Computed values

* hexafluorobutadiene adsorbed on bare Pd(111), coverage 0.95 per nm², intact: rev-vdW-DF2 d$_{min}$(C_ads-Pd_surf) 2.02 Å